{"formula": "amorphous SiO2 with 4.1 Si-CH3 per nm²", "case": "one impact of a neutral 25 eV Kr atom, incident along the normal, aimed at a point 0.1 Å from the highest Si atom, on a line that passes 1.28 Å from H 1.7 Å above the top and 1.40 Å from C 0.8 Å above the top, slab at 0 K, depths below the host's highest atom, negative above it", "xc": "r2SCAN molecular dynamics", "remark": "the total energy wasn't well conserved; one trajectory, not a mean; a learned potential made the glass", "kinetic energy carried by the projectile 50.8 fs into the trajectory [eV]": 7.46, "kinetic energy carried by the projectile 82.3 fs into the trajectory [eV]": 0.32, "kinetic energy carried by the projectile 163.6 fs into the trajectory [eV]": 1.21, "kinetic energy carried by the projectile 199.9 fs into the trajectory [eV]": 1.31, "kinetic energy carried by the projectile 234.9 fs into the trajectory [eV]": 1.37, "kinetic energy carried by the projectile 302.2 fs into the trajectory [eV]": 1.41}